First-principles data

Task: estimate the r²SCAN+rVV10 result for the (110) surface of ScIrCoIn (F-43m) (6.7 Å film).
Answer: vacuum work function 4.29 eV

Task: estimate the HSE12s result for CuIn<sub>2</sub>Pd<sub>3</sub>(110) (P4/mmm) (thickness t = 4.6 Å) (remark: doubtful).
Answer: vacuum work function 4.45 eV

Task: estimate the vdW-DF2 result for Mo<sub>3</sub>Ti(010) (P2<sub>1</sub>/m) (thickness t = 4.4 Å).
Answer: vacuum work function 4.70 eV

Q: What does HSE06 give for In<sub>2</sub>Ir<sub>2</sub>Sr(100) (I4/mmm) (thickness t = 6.7 Å)?
A: The vacuum work function is 4.08 eV.

Task: estimate the r²SCAN+SOC result for Bi substituting for Te (site 1 of 3) in a sheet of V2Te3 (5.56% Bi) (remark: doubtful).
Answer: vacuum work function 4.61 eV

Q: What does r²SCAN give for the (110) surface of Cr3CN (Cmcm) (5.3 Å film)?
A: The vacuum work function is 4.19 eV.

Task: estimate the r²SCAN+rVV10 result for the (100) surface of Co2Cu5 (Immm) (4.9 Å film) (remark: doubtful: the run may have ended in a false, metastable or unconverged electronic or spin state).
Answer: vacuum work function 4.49 eV

Task: estimate the HSE06 result for CuHfPd<sub>2</sub>(110) (P4/mmm) (thickness t = 4.7 Å) (remark: doubtful).
Answer: vacuum work function 4.02 eV

Task: estimate the LDA result for a (001) film of Al<sub>2</sub>NiSc (film thickness ~13 Å).
Answer: vacuum work function 4.09 eV

Q: What does HSE06 give for AgPd<sub>5</sub>Zn<sub>4</sub>(101) (P4/mmm) (thickness t = 11.4 Å) (remark: doubtful)?
A: The vacuum work function is 4.03 eV.

Q: What does r²SCAN give for the (110) surface of TiMnPtAl (F-43m) (8.5 Å film) (remark: doubtful: the run may have ended in a false, metastable or unconverged electronic or spin state)?
A: The vacuum work function is 4.49 eV.

Task: estimate the GGA-PBEsol result for the (0001) surface of Mg3Ga (R-3m) (9.9 Å film) (remark: doubtful: the k-mesh, or the interpolation on it, may be too coarse).
Answer: vacuum work function 3.72 eV

Task: estimate the GGA-PBEsol result for the (100) surface of Pd6CuAl2 (Fmmm) (4.0 Å film).
Answer: vacuum work function 5.10 eV

Q: What does GGA-PBEsol give for AgPt<sub>8</sub>(0001) (P-31m) (thickness t = 13.6 Å)?
A: The vacuum work function is 5.80 eV.

Q: What does r²SCAN give for the (110) surface of Ti3CrRu4 (P4/mmm) (4.3 Å film) (remark: doubtful)?
A: The vacuum work function is 4.37 eV.

Q: What does HSE06 give for Hf<sub>3</sub>Mn<sub>2</sub>Pd(101) (P4/mmm) (thickness t = 9.0 Å)?
A: The vacuum work function is 3.55 eV.